Calculated properties

Compound & Space group & Case & Functional & Result & experiment \\
\hline
magnesium metasilicate post-perovskite & Cmcm, #63 & Ge substituting for Mg (GeMg), 1 out of 6 & HSE06 & a 2.697 angstrom; b-axis lattice constant 9.272 angstrom; c-axis length 6.736 angstrom; average nearest-neighbor distance at the 8-coordinate dopant site 2.293 angstrom; volumetric strain based on volume per atom 4.141 % & - \\
In2Al3P4Sb & R3m & - & HSE06 & a 4.083 angstrom; c-axis length 50.20 angstrom; density ρ 3.823 g cm⁻³; average nearest-neighbor distance ⟨d$_{NN}$⟩ 2.452 angstrom; minimum interatomic distance 2.358 angstrom & - \\
Fe$_{2}$B (diiron boride) & I4/mcm, #140 & - & GGA-PBEsol & a 4.984 angstrom; c-axis length 4.156 angstrom & a = 5.11 Å (body-centered tetragonal) \\
NbSe$_{8}$TiW$_{2}$ & P$\bar{6}$m2, #187 & In substituting for W (InW), 12.5% In-doped & r2SCAN+rVV10 & a 3.423 angstrom; c-axis length 25.86 angstrom; average nearest-neighbor distance at the 6-coordinate dopant site 2.681 angstrom; volumetric strain based on volume per atom 2.039 % & - \\
FeSiTa & Pnma, #62 & W substituting for Ta (WTa), 1 out of 8 & r²SCAN & a 6.131 angstrom; b-axis lattice constant 3.711 angstrom; c-axis length 6.886 angstrom; average nearest-neighbor distance at the 16-coordinate dopant site 2.864 angstrom; volumetric strain based on volume per atom -0.795 % & - \\
BiCa$_{2}$Pd$_{3}$ & R$\bar{3}$m, #166 & - & r²SCAN & a 5.686 angstrom; c-axis length 13.57 angstrom & - \\
AlCNb$_{2}$ MAX phase & - & Sb substituting for Al (SbAl), 1 out of 8 & r²SCAN & a 3.123 angstrom; c-axis length 13.92 angstrom; average nearest-neighbor distance at the 12-coordinate dopant site 3.009 angstrom; volumetric strain based on volume per atom 0.969 % & - \\
MgRbSb & P4/nmm, #129 & - & r²SCAN & a 4.892 angstrom; c-axis length 8.562 angstrom & - \\